Compound & System & Theory & Remark & Result \\
\hline
near-interfacial V_O in an amorphous Y$_2$O$_3$/SiO$_2$ bilayer, both layers amorphous & 0.7 Å into the amorphous Y2O3 from interface 1, total charge 0, reaction: the O vacancy + H2 → 2 H on its cations & r²SCAN & one path at one site in one model; the H2 is bound to the site; not checked against measurements & transition-state energy relative to the isolated neutral site and gas-phase H$_2$ 0.82 eV; final-state energy relative to the isolated neutral site and gas-phase H$_2$ -0.44 eV \\
an O vacancy near the interface of amorphous La2O3 on amorphous HfO2 & 0.5 Å into the amorphous HfO2 from interface 1, total charge 0, reaction: the O vacancy + H2 → 2 H on its cations & RPBE & one path at one site in one model; may include a change elsewhere in the stack; a lower spin state wasn't relaxed; not checked against measurements & transition-state energy relative to the isolated neutral site and gas-phase H$_2$ 2.09 eV \\
V_O defect in the interface region of HfO$_2$ on Si(001) & 2.7 Å into the amorphous HfO2 from interface 1, the upper (001) face of Si against HfO2, total charge 0, reaction: the O vacancy + H2 → 2 H on its cations & r2SCAN+rVV10 & one path at one site in one model; the H2 is bound to the site; a doubtful saddle; no saddle lies above both ends; not checked against measurements & transition-state energy relative to the isolated neutral site and gas-phase H$_2$ 0.47 eV \\